First-principles data

| Formula | Symmetry | System | Theory | Remark | Result |
|---|---|---|---|---|---|
| Ge in −2% strained Si(001) in the presence of Te (Δμ = −0.56 eV) | - | - | LDA | - | surface energy 0.925 J/m²; clearing potential -1.00 eV; distance to a phase boundary 0.44 eV; segregation energy -0.0219 eV |
| KZr2Se4(001) surface | No. 10 | terminated at a different atomic plane | DFT-PBE | - | surface energy 0.36 J/m² |
| dilute Sb in Cu (250 °C, −0.5 GPa) | - | - | PBEsol barriers and modes in the five-frequency model | positive pressure is hydrostatic tension | log10 of the solute's D in cm²/s -18.83 |
| Cd(HF)(AsF6)2 | P21/c | - | PBE0 | - | net moment 0.00 μB per atom |
| CaNi2Si2(103) surface | No. 139 | spin-restricted | DFT-r2SCAN | - | work function 3.99 eV |
| Nb2O4BrCl | P-1 | (001) surface | r2SCAN+rVV10 | - | semilocal ionisation energy 7.53 eV; semilocal electron affinity 5.60 eV |
| Ni3TiS5 | P-3m1 | (0001) surface, no spin | DFT-PBE | - | surface energy 0.01 J/m² |
| NiPtAs | No. 129 | - | DFT-r2SCAN | - | net moment 0.00 μB per atom |
| ThIr(211) surface | No. 221 | - | DFT-PBE | - | work function 3.00 eV |
| Ti2Ga2C | R-3m | - | DFT-r2SCAN | - | net moment 0.00 μB per atom |
| GdBrCl | No. 186 | - | r2SCAN+rVV10 | - | largest atomic moment 7.30 μB; magnetisation 0.00 T; lead of parallel spins over the best other order -1 meV per magnetic atom |
| YScGaBr | No. 156 | face: (0 0 1) | a learned potential, on slabs that it relaxed and DFT didn't | - | mean surface energy of the equilibrium shape, from slabs that a learned potential relaxed and DFT didn't 0.42 J/m²; share of the equilibrium shape on its main form of face, from slabs that a learned potential relaxed and DFT didn't 40 %; flatness of the equilibrium shape, from slabs that a learned potential relaxed and DFT didn't 1.5; elongation of the equilibrium shape, from slabs that a learned potential relaxed and DFT didn't 1; sphericity of the equilibrium shape, from slabs that a learned potential relaxed and DFT didn't 0.90; share of the equilibrium shape on {001}, from slabs that a learned potential relaxed and DFT didn't 12 % |